Formula  Symmetry  Case  Functional  Remark  LTC at 300 K with a 20 nm boundary MFP [W/m-K]  LTC at 300 K with a 100 nm boundary MFP [W/m-K]  LTC at 300 K with a 1000 nm boundary MFP [W/m-K]
IGZO  R3m  Sn substitutional on Ga (Sn_Ga), ordered structure, charge state +1, phonon-carrier scattering neglected, defect concentration 1×10²⁰ cm⁻³, directionally averaged  PBEsol (partly with r²SCAN force constants) + T-matrix and Boltzmann transport  the same calculation in r2SCAN missed its lab check on dopants that give free carriers; the defect's scattering is probably a little low; the real, disordered material conducts heat much less well  5.12  9.03  15.4
4H-carborundum  P6₃mc  B substitutional on Si (B_Si), 4H phase, 1×10²⁰ cm⁻³ defects on Si h sites, charge state -1, without free-carrier scattering, orientationally averaged  PBEsol (partly with r²SCAN force constants) + T-matrix and Boltzmann transport  the same calculation in r2SCAN missed its lab check on dopants that give free carriers; the defect's scattering is probably a little low  28.1  75.1  184